Q: What does HSE06+D3 give for BiO(IO3) in Pca2_1, No. 29?
A: The calculated minimum vertical gap between the valence and conduction bands is 3.95 eV.